* wurtzite Al₀.₆₇Sc₀.₃₃N co-doped with Mg (4.17% of cation sites) and Hf (4.17% of cation sites), no applied stress, one quasirandom Al₂₈Sc₁₆Hf₂Mg₂N₄₈ supercell, single-domain homogeneous reversal by way of the h-BN-type structure: r2SCAN+rVV10 (remark: this method missed its lab check; probably an upper bound; real films switch at far lower fields) Ec,int from the path's maximum slope, forward direction 9.2 MV/cm, intrinsic coercive field from max. dE/dP along the path, backward switching 7.9 MV/cm
* (101)-oriented alpha-cristobalite SiO₂ with a silanol number of 4.9 OH/nm2 (all single silanols), reaction O-Y(C5H5)2* + H2O → O-Y(C5H5)(OH)* + CpH (co-reactant's ligand exchange; following O-H* + YCp3 → O-Y(C5H5)2* + CpH; the grafted Y is bonded to one O and one OH of the surface), 1.63 nm² supercell: r2SCAN+rVV10 (remark: not checked against measurements; includes a rearrangement of the surface) adsorption energy E_ads of the reactant (negative = exothermic) -1.04 eV
* Ru(0001), with a quarter layer of O in hcp hollows (2×2), band of the symmetric C-H stretch of CH3 bonded to Si (3 modes per cell) at the reacting site after the step SiMe3(NMe2) → SiMe3* + NMe2*, cell area 1.0 nm²: DFT (PBEsol) (remark: such values missed their lab check in r2SCAN+rVV10; the product may have lower forms) intensity-weighted mean harmonic frequency 2944 cm-1
* substitutional As on the Se site in freestanding GaSe monolayer: HSE06 hybrid DFT (remark: such sites, shapes and spins missed their lab check) μ_spin, net, at charge +1 0.0 Bohr magnetons, nearest-neighbor distance of the As atom (to Ga) in the +1 charge state 2.40 angstrom, atomic charge of As by Bader partitioning, total charge +1 -0.52 e, μ_spin, net, at charge 0 1 Bohr magnetons, nearest-neighbor distance of the As atom (to Ga) in the 0 charge state 2.42 angstrom, atomic charge of As by Bader partitioning, total charge 0 -0.59 e
* Si(110), with one H on each top Si atom, then modified (added HCl: 4.8 per nm²), recoil ejection of SiHCl2 from the surface, kick along the outward normal to the group SiHCl2 as a whole, which has 1 Si-Si bond to the surface and whose Si lies 1.91 Å below the highest atom, 1.25 nm² cell at 0 K: HSE06 on r2SCAN geometries (remark: the same calculation in r2SCAN missed its lab check on differences between elements' cohesive energies) energy to remove a neutral SiHCl₂ fragment to infinity without any relaxation 2.74 eV
* a-La₂Si₂O₇, one Kr atom: r2SCAN+rVV10 (remark: not checked against measurements; a learned potential made the glass; in some cells a lower path may be missing, or the top is approximate, as no saddle converged, or what the saddle joins is unconfirmed, or one of the path's saddles is unconfirmed, so the barrier may be too low, or the energy may include a settling of the glass, or the gas only turns or shifts at the saddle, or counted from a lower form of the glass) activation energy for diffusion, from the most stable site to the top of the easiest path through the glass (median of 5 cells) 3.03 eV, zero-point-corrected migration barrier (maximum along the most favorable pathway through the glass, referenced to the deepest site, median of 5 simulation cells) 3.03 eV
* bare Pd(111), ordered monolayer of the phosphonic acid C12H27O3P (R-PO(OH)2 → RPO3H* + ½ H2, R = dodecyl), 5.09 molecules per nm², 1 per cell: optB88-vdW on rev-vdW-DF2 geometries (remark: this kind of calculation missed its lab check; r2SCAN+rVV10's magnetism here may be an artefact; such changes were mostly too negative; noisy by about 0.05 eV) coating-induced work function change -1.67 eV
* AlCpCl2 adsorbed on Al/Cu-terminated η2-CuAl(001) (axes b < c < a): rev-vdW-DF2 ΔZPE of adsorption -0.03 eV, q_ads (Bader) -0.44 e, Δφ on adsorption at 1.23 nm² per adsorbate -0.12 eV, harmonic ν_max of the adsorbate 3134 cm-1
* a-HfSiO₄, reaction Hf-O + H2S → Hf-SH + H-O of one molecule with one Hf-O bond, Hf–O site (1.97 Å, chosen for a low product energy), reactant complex: attacked Hf bonded to 6 O, leaving O to 2 Hf, angle 107° relative to the bond: r2SCAN+rVV10 (remark: a learned potential made the glass; other bonds change too) distance of the departing oxygen atom from the attacked hafnium atom 1.96 angstrom, Hf–S distance (attacked atom to the molecule's S) 3.46 angstrom, separation of the migrating hydrogen from the molecule-derived sulfur 1.35 angstrom, r(leaving O···transferred H) 4.17 angstrom
* HfZrO4 (Pc), Si on Hf's site next to W on Hf's site, polar orthorhombic phase, Hf and Zr in alternate (001) planes, charge 0, spin 1, about C1 symmetry, nucleus: O with 1 W at 1.97 Å and 2 Zr at 2.01 to 2.11 Å, 1.97 Å from the atom with the most spin: HSE06 hybrid DFT oxygen-17 hyperfine interaction tensor eigenvalue closest to zero 2.56 MHz, oxygen-17 hyperfine interaction tensor eigenvalue with the middle absolute value -3.70 MHz, largest-magnitude principal value of the ¹⁷O hyperfine tensor 7.35 MHz, core-polarisation term of the isotropic ¹⁷O HFCC 1.88 MHz
* amorphous Ga2O3, Ga atom (bonded to 5 O; 3.72 Å from the defect) at an O vacancy with one H 2.3 Å away (charge -1; as H on metal; the missing O was bonded to 3 Ga; the metals nearest to the vacant site are Ga at 1.0 Å, Ga at 1.7 Å, Ga at 3.0 Å, Ga at 3.5 Å and Ga at 3.6 Å): r2SCAN meta-GGA (remark: not checked against measurements; a learned potential made the glass; metals trap two of the electrons; includes a lasting rearrangement of the glass; without the cell's charged background, about 0.2 eV higher per unit of positive charge; with the core hole its sign may differ) Ga 1s binding energy shift in the initial-state approximation, relative to the Ga mean in the pristine film -0.10 eV, Ga 1s binding energy shift in the initial-state approximation, relative to the same atom without the defect -0.04 eV
* zircon (ZrSiO₄), P incorporated on the Si sublattice next to P incorporated on the Si sublattice (P_Si–P_Si), charge +1, spin 1/2, about Cs symmetry, nucleus: P with 4 O at 1.53 to 1.55 Å, part of the defect, 3.02 Å from the atom with the most spin: PBEsol on HSE06 geometries (remark: this charge is never the stable one; the isotropic part lacks core polarization; in a test radical the isotropic part was over 25% off the all-electron value) isotropic hfcc a(³¹P) 1.00 MHz, dipolar ³¹P hyperfine coupling T (A∥ = A_iso + 2T) 0.15 MHz
* Nb₃Al (triniobium aluminide) (Pm3̄n), free-standing [111] nanowire (d = 0.45 nm), Al₂Nb₆ per period, 8 atoms in total: r2SCAN meta-GGA (remark: partly reconstructed from the ideal cut; magnetic here, unlike the bulk, perhaps spuriously) average bond length change upon relaxation from the ideal cut -3.7 %, max. NW cross-sectional width (nucleus to nucleus) 3.5 angstrom
* a-MgAl₂O₄, one Ar atom, min.-energy site, 1 cell, d(center–nearest atom) = 2.36 Å in pristine glass, min. contact d(Ar···Mg) = 2.55 Å: r2SCAN on r2SCAN+rVV10 geometries (remark: not checked against measurements; a learned potential made the glass; bonds of the glass change) binding energy of the dissolved species in the host (free gas as zero, negative if bound) 0.99 eV
* amorphous In-Ga oxide (In:Ga = 2:1), 17 O atoms (those within 4 Å of the defect) at an O vacancy with one H 2.8 Å away (charge -1; as H on metal; the missing O was bonded to 2 In and 2 Ga; the metals nearest to the vacant site are In at 1.8 Å, Ga at 1.9 Å, In at 2.2 Å, Ga at 2.5 Å and Ga at 3.6 Å): r2SCAN meta-GGA (remark: not checked against measurements; a learned potential made the glass; metals trap two of the electrons, and in HSE06 such forms are almost never as stable as charge +1; includes a lasting rearrangement of the glass; without the cell's charged background, about 0.2 eV higher per unit of positive charge) mean O 1s binding energy shift in the initial-state approximation, relative to the same atoms without the defect 0.04 eV
* clean (110) surface of tungsten, band of the C-C stretch of CH bonded to two C and W (mixed with the bend of CH bonded to two C and W; the higher in wavenumber of 2 such; 2 modes per cell) at the reacting site after the step RuCp2 → Ru(C5H5)* + C5H5*, cell area 1.1 nm²: rev-vdW-DF2 (remark: not checked against measurements; the product may have lower forms) surface-normal component of the infrared intensity per cell 0.2 km/mol